Computed values

Q: What does HSE06 give for the Hf$_{Si}$-F$_{O}$ complex in α-quartz silica (space group P3$_{2}$21) (overall spin moment 0 μB when the defect charge is +1, 1 μB when it is 0, metastable arrangement when it is +1) (remark: it has rearranged away from the named sites; one charge is never the lowest (negative U); one vibration describes it poorly; from an extrapolated curve; such values missed their lab check)?
A: The S (q = 0, from the q = +1 geometry) is 110.